Simulation summary

triclinic CuCo₂As₂O₈ in P1 / r²SCAN / largest spin moment on one atom: 2.750 μB
rhombohedral Sc₂BiAlO₆ in R3, +2% strain applied along the [0001] axis / WC / computed smallest direct gap: 2.575 eV
Sn3Ge7 in R3m, +2.25% biaxial strain in the (0001) plane, other dimensions held / PET-OMat-S (machine-learned potential) / energy relative to the unstrained cell: 9.346 meV/atom / mean in-plane stress, positive in tension: 2.297 GPa
cubic In₂O (indium suboxide) in Pn3̄m / PBEsol / density of states within about 0.2 eV of the Fermi level: 0.526 states/eV per atom / elastic constant C11: 74.04 GPa / elastic constant C12: 48.49 GPa / elastic constant C44: -11.79 GPa
monoclinic ordered BiSbSe₁.₅Te₁.₅ in Pm, ε_biax = -1.5% in the (001) plane, all other strains zero / HSE06 / computed smallest direct gap: 0.441 eV
orthorhombic ordered Ga₀.₅Al₀.₅BN₂ in Pmm2 / PET-OMAD-S (machine-learned potential) (remark: doubtful: it includes the strain energy of another functional's geometry) / formation energy: -0.26 eV/atom
MoVSSe3 in P3m1, +2% biaxial strain in the (0001) plane / PBE / density of states within about 0.2 eV of the Fermi level: 0.326 states/eV per atom / spin polarisation near the Fermi level: -53.79 % / largest spin moment on one atom: 0.695 μB
MnP-type iron monophosphide in Pnma, ε_biax = +4.5% in the (001) plane / PBEsol / longest distance from P to its first shell of neighbours: 2.695 Å / strain normal to the (001) plane: -2.844 %